Crystal	Symmetry	System	Functional	N(E) within ~0.4 eV of EF [states/eV per atom]
orthorhombic Co5Al6	Immm	+0.8% uniaxial strain along [100]	r²SCAN-L	0.437